Ge–Sb–Te glass (12 at.% Ge, 18 at.% Sb and 70 at.% Te) by r2SCAN with HSE06's shift (remark: a learned potential made the glass; this method failed a lab check: Tauc gap, between like materials) → computed Tauc-plot optical bandgap 0.523 eV
Ge–Se glass (16 at.% Ge and 84 at.% Se) by r2SCAN with HSE06's shift (remark: a learned potential made the glass; this method failed a lab check: Tauc gap, between like materials) → computed Tauc-plot optical bandgap 1.64 eV
Al-Si-Zr-O-N glass (cation ratio Al:Si:Zr = 80:12:8, N/(N+O) = 0.39) by r2SCAN with HSE06's shift (remark: a learned potential made the glass) → computed Tauc-plot optical bandgap 3.97 eV, refractive index n at λ = 633 nm 1.905
Al₀.₄₄Zr₀.₂₅Mg₀.₂₂Hf₀.₀₉Ox glass by r2SCAN with HSE06's shift (remark: a learned potential made the glass) → computed Tauc-plot optical bandgap 5.44 eV, refractive index n at λ = 633 nm 1.878
Sn₀.₅₂Ga₀.₃₁W₀.₁₇Ox glass by r2SCAN with HSE06's shift (remark: a learned potential made the glass) → computed Tauc-plot optical bandgap 3.45 eV, refractive index n at λ = 633 nm 2.028
amorphous Al66Hf21Si13 oxide by r2SCAN with HSE06's shift (remark: a learned potential made the glass) → computed Tauc-plot optical bandgap 6.06 eV, refractive index n at λ = 633 nm 1.750
Sn₀.₄₂In₀.₂₇Si₀.₂₅Al₀.₀₆Ox glass by r2SCAN with HSE06's shift (remark: a learned potential made the glass) → computed Tauc-plot optical bandgap 2.78 eV, refractive index n at λ = 633 nm 1.915
amorphous Nb32Al7Te61 oxide by r2SCAN with HSE06's shift (remark: a learned potential made the glass) → computed Tauc-plot optical bandgap 3.55 eV, refractive index n at λ = 633 nm 2.172
amorphous Y45Si29Zr26 oxide by r2SCAN with HSE06's shift (remark: a learned potential made the glass) → computed Tauc-plot optical bandgap 5.51 eV, refractive index n at λ = 633 nm 1.920
Zr-Hf-Al-Sr-O-N glass (cation ratio Zr:Hf:Al:Sr = 50:27:18:5, N/(N+O) = 0.32) by r2SCAN with HSE06's shift (remark: a learned potential made the glass) → computed Tauc-plot optical bandgap 3.54 eV, refractive index n at λ = 633 nm 2.313
amorphous Ge23Sb15Te53S9 by r2SCAN with HSE06's shift (remark: a learned potential made the glass; this method failed a lab check: Tauc gap, between like materials) → computed Tauc-plot optical bandgap 0.572 eV
Hf₀.₄Zr₀.₃₁La₀.₂₉Ox glass by r2SCAN with HSE06's shift (remark: a learned potential made the glass) → computed Tauc-plot optical bandgap 5.37 eV, refractive index n at λ = 633 nm 2.103